Calculated properties

* Al3UMo4O20 (P-1): DFT (r2SCAN) enthalpy of formation -2.44 eV atom⁻¹
* Pd$_{30}$Zn$_4$As (Pmmm): DFT (r2SCAN) enthalpy of formation -0.21 eV atom⁻¹
* Zr$_2$Os$_3$Ga (P6$_3$/mmc): DFT (LDA) enthalpy of formation -0.37 eV atom⁻¹
* Zn$_2$InTaO$_6$ (R3): hybrid DFT (HSE06) enthalpy of formation -2.03 eV atom⁻¹
* Ta6Ir2Pt5Sn7 (C2): DFT (r2SCAN) enthalpy of formation -0.57 eV atom⁻¹
* Ba$_3$IrO$_6$ (P2$_1$/c): r²SCAN+rVV10 enthalpy of formation -2.29 eV atom⁻¹
* FeNi$_2$Rh (P4/mmm): DFT (r2SCAN) enthalpy of formation -0.14 eV atom⁻¹
* InAs (P4$_2$/mnm): r²SCAN+rVV10 enthalpy of formation -0.28 eV atom⁻¹ [lab value: InAs (F-43m): formation enthalpy = -58.6 kJ/mol (298 K)]
* Sr$_3$AlHO$_4$ (I4/mcm): DFT (r2SCAN) enthalpy of formation -2.77 eV atom⁻¹
* ordered Cs$_{0.875}$Li$_{0.125}$Ge (Pa$\bar{3}$): DFT (r2SCAN) enthalpy of formation -0.34 eV atom⁻¹
* Ca2HfO4 (Pbam): DFT (r2SCAN) enthalpy of formation -3.53 eV atom⁻¹
* tetragonal TlInTe$_2$ (I4/mcm): hybrid DFT (HSE06) enthalpy of formation -0.47 eV atom⁻¹